DFT results

Nb2SC MAX phase (P63/mmc)
functional: GGA-PBEsol
average DOS within approximately ±0.2 eV of the Fermi level: 0.408 states/eV per atom

1T-CrTe2 (P-3m1), sheet, 1 layer
functional: r2SCAN+rVV10
average DOS within approximately ±0.2 eV of the Fermi level: 0.409 states/eV per atom
spin polarization around the Fermi energy: 50.38 %
largest on-site spin moment: 3.043 μB

LiCd (Fd-3m)
functional: PBE+D3(BJ)
average DOS within approximately ±0.2 eV of the Fermi level: 0.307 states/eV per atom
average vF: 10.79 10⁵ m/s

(001)-oriented Au4Ag surface (C2/m), 18.4 Å thick layer
functional: PBE+D3
average DOS within approximately ±0.2 eV of the Fermi level: 0.298 states/eV per atom

RuCoGeSi, (100) film, about 14 Å thick (on the ordered crystal's own axes)
functional: r²SCAN
average DOS within approximately ±0.2 eV of the Fermi level: 0.380 states/eV per atom
spin polarization around the Fermi energy: -3.96 %
largest on-site spin moment: 1.021 μB

(010)-oriented HfZrNbN3 surface (Imm2), 6.8 Å thick layer
functional: GGA-PBE
average DOS within approximately ±0.2 eV of the Fermi level: 0.361 states/eV per atom

(001)-oriented Ni surface, 5.2 Å thick layer
functional: GGA-PBEsol
average DOS within approximately ±0.2 eV of the Fermi level: 1.625 states/eV per atom
spin polarization around the Fermi energy: -79.32 %
largest on-site spin moment: 0.797 μB

ordered Ta0.5Nb0.5C, (110)-oriented film, approximately 11 Å thick, {100} in cubic notation, with titanium replacing the outermost niobium
functional: PW91
remark: doubtful
average DOS within approximately ±0.2 eV of the Fermi level: 0.383 states/eV per atom

(101)-oriented face-centered tetragonal In surface, 13.8 Å thick layer
functional: GGA-PBEsol
average DOS within approximately ±0.2 eV of the Fermi level: 0.533 states/eV per atom

AuIn (P4/mmm), (110) surface, 10.7 Å film
functional: revPBE
average DOS within approximately ±0.2 eV of the Fermi level: 0.325 states/eV per atom

(101)-oriented CuO surface (P42/mmc), 10.3 Å thick layer
functional: WC
average DOS within approximately ±0.2 eV of the Fermi level: 0.583 states/eV per atom

fcc Ir (Fm-3m), (001) surface, 13.4 Å film
functional: GGA-PBEsol
average DOS within approximately ±0.2 eV of the Fermi level: 1.082 states/eV per atom

Pt3Pd2 (R-3m), (10-11) surface, 4.8 Å film
functional: GGA-PBE
remark: doubtful: the average over energy may be far from the value at the Fermi level itself, and can even change the other way
average DOS within approximately ±0.2 eV of the Fermi level: 1.807 states/eV per atom

CdGeI6 (P312)
functional: PBE+D3(BJ)
remark: doubtful
average DOS within approximately ±0.2 eV of the Fermi level: 0.469 states/eV per atom

damiaoite (PtIn2), (111)-oriented surface, 11.2 Å thick layer
functional: GGA-PBE
average DOS within approximately ±0.2 eV of the Fermi level: 0.510 states/eV per atom

GeO2, (001)-oriented film, t ≈ 9 Å, outermost O atoms replaced with S
functional: GGA-PBE
average DOS within approximately ±0.2 eV of the Fermi level: 0.082 states/eV per atom

Nb
functional: GGA-PBE
average DOS within approximately ±0.2 eV of the Fermi level: 1.532 states/eV per atom
average vF: 5.543 10⁵ m/s

(010)-oriented TiSi surface (Cmmm), 4.1 Å thick layer
functional: GGA-PBE
average DOS within approximately ±0.2 eV of the Fermi level: 0.491 states/eV per atom

NiZnAl4 (I422)
functional: GGA-PBEsol
average DOS within approximately ±0.2 eV of the Fermi level: 0.356 states/eV per atom

(010)-oriented Sc2Pt3Si2 surface (Pbam), 13.0 Å thick layer
functional: GGA-PBE
average DOS within approximately ±0.2 eV of the Fermi level: 0.380 states/eV per atom

PdNiGe (Pmn21), (100) surface, 3.9 Å film
functional: GGA-PBEsol
average DOS within approximately ±0.2 eV of the Fermi level: 0.877 states/eV per atom

BiVS2Se2 (Pm), sheet, 2 layers
functional: vdW-DF-C09
remark: doubtful
average DOS within approximately ±0.2 eV of the Fermi level: 0.239 states/eV per atom

WMoB2 (I-4m2), (100) surface, 6.2 Å film
functional: GGA-PBEsol
average DOS within approximately ±0.2 eV of the Fermi level: 0.606 states/eV per atom

rock-salt ZrN (Fm-3m)
functional: GGA-PBE
average DOS within approximately ±0.2 eV of the Fermi level: 0.337 states/eV per atom
average vF: 10.11 10⁵ m/s